Calculated properties

Within SG4, cubic Zr3As4 in I-43d is found to have a cell volume per atom of 18.7 Å³ per atom.